Computed values

## AlH(CH3)2Cl adsorbed on Al/Co-terminated CoAl(110)
RPBE//rev-vdW-DF2 results
remark: the same calculation in rev-vdW-DF2 missed its lab check; some starts fell apart, so it may be short-lived
formation energy (reference phases: Al(s), CH4(g), HCl(g), H2(g)): -0.53 eV

## SiCl2N(C(CH3)(NCH(CH3)2))(CH(CH3)2) adsorbed on Ni-terminated δ-Ni2Si(100) (axes b < a < c)
r2SCAN+rVV10//rev-vdW-DF2 results
remark: the same calculation in rev-vdW-DF2 missed its lab check
formation energy, gas references CH4, NH3, SiH4, HCl and H2: 2.76 eV

## CH2C adsorbed on Ni/Si-terminated NiSi(111) precovered with 13.0 Si per nm², 1.16 nm² cell
r2SCAN+rVV10//rev-vdW-DF2 results
remark: the same calculation in rev-vdW-DF2 missed its lab check on clean surfaces
E_f (vs. CH4(g), H2(g)): 2.45 eV
ΔE_ads relative to the clean surface (positive = weaker adsorption): 0.51 eV

## CHCHCHCHCHCO adsorbed on Rh(111)
r2SCAN+rVV10//rev-vdW-DF2 results
remark: the same calculation in rev-vdW-DF2 missed its lab check; the slab's lower magnetic state isn't used
ΔE_form with CH4, H2O and H2 gases as the energy reference: 5.78 eV

## N_O in amorphous In-Zn oxide (In:Zn = 1:5), O site initially coordinated by four Zn (1.96, 1.99, 2.01, 2.09 Å), Fermi level at the CBM, chemical potentials from ½N2 and ½O2
hybrid DFT (HSE06) results
remark: a learned potential made the glass; not checked against measurements, and a related check on crystals missed; a single hole may be bound too weakly; one site in one model
energy required to form the defect in charge state 0: 4.60 eV

## N_O in amorphous In-Ga oxide (In:Ga = 1:2), mean for 5 sites with 2 indium and 1 gallium next to the defect anion, Fermi level at the bottom of the conduction band, ½N2 and ½O2 as references
hybrid DFT (HSE06) results
remark: a learned potential made the glass; not checked against measurements, and a related check on crystals missed; a single hole may be bound too weakly
energy required to form the defect in charge state 0: 4.80 eV

## a Si vacancy near the interface of SiO2 on Si0.75Ge0.25(110) strained to Si, 4.5 Å into the Si0.75Ge0.25 from interface 2, at a site bonded to 1 Ge + 3 Si, Fermi level at the VBM of Si0.75Ge0.25, against Si
HISS results
remark: one site in one model; a nearby site is lower; a lower state of another sort isn't counted; not checked against measurements
formation energy of the -2 charge state: 5.88 eV

## CH2C(O)CHC(CH)O adsorbed on the Pt(111) surface
optB88-vdW//rev-vdW-DF2 results
remark: the same calculation in rev-vdW-DF2 missed its lab check
ΔE_form with CH4, H2O and H2 gases as the energy reference: 5.97 eV

## CH2CHN/NiAl(110) with mixed Al/Ni termination
RPBE//rev-vdW-DF2 results
remark: the same calculation in rev-vdW-DF2 missed its lab check
ΔE_form with CH4, NH3 and H2 gases as the energy reference: 3.47 eV

## atomic Si adsorbed on Si-terminated C49-TiSi2(021) (axes a < c < b)
RPBE//rev-vdW-DF2 results
remark: the same calculation in rev-vdW-DF2 missed its lab check
E_f (vs. SiH4(g), H2(g)): 0.00 eV

## SiCl adsorbed on (112)-oriented, Si-terminated tetragonal MoSi2 after predeposition of 4.8 Si atoms per nm², lateral cell area: 1.24 nm²
rev-vdW-DF2 results
remark: this method missed its lab check on clean surfaces
ΔE_form with SiH4, HCl and H2 gases as the energy reference: -1.55 eV

## Ta(CH3O)N adsorbed on N-terminated ε-TaN(10-11)
r2SCAN+rVV10//rev-vdW-DF2 results
remark: the same calculation in rev-vdW-DF2 missed its lab check
ΔE_form, energy zero set by solid Ta and CH4, H2O, NH3 and H2 gases: -1.64 eV

## chlorine interstitial (Cl_i) in a-In-Ga-Zn-O with In:Ga:Zn = 2:1:2, at a site where it rests at charge -1 as a chloride ion, with Cl bonded to Zn at 2.45 Å, In at 2.58 Å, Zn at 2.63 Å, In at 2.76 Å, Fermi level at the conduction band minimum, against ½Cl2
hybrid DFT (HSE06) results
remark: a learned potential made the glass; not checked against measurements; one site in one model
energy required to form the defect in charge state -1: -0.40 eV

## AlCl2 adsorbed on the Mo(111) surface
r2SCAN+rVV10//rev-vdW-DF2 results
remark: the same calculation in rev-vdW-DF2 missed its lab check
formation energy (reference species: Al(s), HCl(g), H2(g)): -5.36 eV

## Ru(CH3C(CH)C(CH2)CH3)(CO)3 adsorbed on Ru/Si-terminated CsCl-type RuSi(110)
rev-vdW-DF2 results
remark: this method missed its lab check
formation energy (reference phases: Ru(s), CH4(g), H2O(g), H2(g)): 9.62 eV

## Rh(C2H4)/RhAl(110) with mixed Al/Rh termination
r2SCAN+rVV10//rev-vdW-DF2 results
remark: the same calculation in rev-vdW-DF2 missed its lab check
formation energy (reference species: Rh(s), CH4(g), H2(g)): 2.11 eV